Calculations on the reaction O-H* + Hf(MeCp)2Me(OMe) → O-Hf(MeCp)2Me* + MeOH (Hf(MeCp)2Me(OMe) = methoxo(methyl)bis(methylcyclopentadienyl)hafnium) on SiO2(101) (α-cristobalite, 4.9 single SiOH/nm²) (1.63 nm² cell) with r²SCAN+rVV10 yield a length of the new Hf-O bond in the product of 2.00 Å.
With r²SCAN+rVV10, we obtain for the reaction O-H* + Hf(NO3)4 → O-Hf(NO3)3* + HNO3 on wurtzite-structure (B4) CoO(0001) with 5.7 bridging OH per nm², standing in for the native oxide of cobalt (1.40 nm² cell) a length of the new Hf-O bond in the product of 1.95 Å.